Simulation summary

Compound; Case; Theory; Remark; Log10 of the rate constant of crossing the barrier in s⁻¹ (400 °C); Log10 of the rate constant of crossing the barrier in s⁻¹ (600 °C); Log10 of the rate constant of crossing the barrier in s⁻¹ (800 °C); Log10 of the rate constant of crossing the barrier in s⁻¹ (1000 °C)
otherwise H-covered Si(001)-2×1; "reaction Si2H5* + H* → SiH2* + SiH4(g) (elimination from an adsorbed fragment; the group's SiH3 leaves with the other site's H) at neighbouring atoms of two dimers in one row (Si-Si2H5 and Si-H), 2.36 nm² cell"; transition-state theory on r²SCAN+rVV10; not checked against measurements; -4.8; -0.5; 2.2; 4.1